rev-vdW-DF2 run on (CH₃)₃CNH₂ on Rh(111) + 2.5 Me-amd/nm² precoverage, 1.57 nm² cell, Me-amd: N,N'-dimethylacetamidinate finished: closest N(ads)–Rh(surf) contact = 2.16 angstrom, max. C-C bond length (adsorbate) = 1.54 angstrom, intramolecular C–N bond length of the adsorbed species = 1.49 angstrom